monoclinic LiCrF4 (space group No. 14) by r²SCAN+U → valence-band hole effective mass at an angle of 3° to a 6.6 m_e
monoclinic Sr2Zn3In (space group No. 8) by DFT-r2SCAN → real relative permittivity (n² − k²) at 633 nm -9.7, imaginary relative permittivity (2nk) at 633 nm 20
orthorhombic TlSCN (space group No. 57) by DFT-r2SCAN → average volume per atom 21.7 Å^3/atom
orthorhombic La4CuN (space group No. 59) by DFT-r2SCAN → color coordinate L* 77, CIELAB a* (+ red, − green) -2, CIELAB yellow-blue coordinate b* 6, chroma (C*ab) 6